wurtzite GeC [P63mc]; PET-OMAD-S+D3(BJ) (machine-learned potential); mean κ_lat (T = 300 K) 255.7 W/m·K; κ_L perpendicular to c at room temperature 262.2 W/m·K; lattice contribution to the c-axis thermal conductivity at room temperature 242.9 W/m·K; κ_l,avg (300 K, no isotope scattering) 908.3 W/m·K
tetragonal GaAlP₂ [P4̄m2]; DFT (PBEsol) (remark: without LO-TO splitting); highest phonon wavenumber at q = 0 (without LO–TO splitting) 451 cm-1
cubic Li₂PtGa [F4̄3m]; PET-OMAD-S (machine-learned potential); G_VRH 32.78 GPa; Young's modulus (Voigt–Reuss–Hill average) 87.36 GPa; C11 104.2 GPa; C12 78.38 GPa; C44 60.00 GPa; Poisson's ratio ν_H in the Hill approximation 0.333
rhombohedral InCuO₂ [R3̄m], on the lattice of ScCuO2; DFT (PBEsol); mean nearest-neighbour (NN) spacing 1.867 Å; average In-site bond length (6 nearest neighbors) 2.122 Å